compound, symmetry, case, method, remark, dopant solution energy [eV], dissolution energy per dopant atom at saturation [eV], dopant relaxation volume [Å³], dopant–vacancy binding energy [eV]
NiAg40Au15, No. 1, Ni at infinite dilution, r2SCAN, with the Ni on Ag, 0.79, 0.79, -6.9, -0.05
Nb18VGa11, No. 5, V at infinite dilution, PBEsol, with the V on Nb, 0.16, 0.33, -3.7, 0.14
La27Ir17Zn, P1, dilute Zn solute, r2SCAN, with the Zn on La, -0.56, -0.11, -3.1, 0.00
YW15Ru48, No. 42, Y at infinite dilution, r2SCAN, -, 1.53, 2.36, 8.0, 0.97
La27Ir17Ga, No. 1, Ga at infinite dilution, r2SCAN, with the Ga on La, -0.87, 0.19, -3.2, 0.08
Ti16CoSi31, No. 5, Co at infinite dilution, r2SCAN, with the Co on Ti, 0.48, 1.69, -7.6, 0.59
Cu24Al7Ge, No. 44, Ge at infinite dilution, r2SCAN, -, 0.23, 0.23, 1.3, 0.19
Hf15AgSi16, No. 8, Ag at infinite dilution, r2SCAN, with the Ag on Si, 1.12, 1.12, 7.9, -0.36
Ta11RuSi24, No. 5, Ru at infinite dilution, PBEsol, -, -1.06, 0.77, -4.9, 0.24
Ta11WSi24, C2, dilute W solute, r2SCAN, -, -0.64, 0.29, -3.2, 0.22
TiW31, No. 225, Ti at infinite dilution, r2SCAN, -, -0.77, -0.10, -0.5, -0.13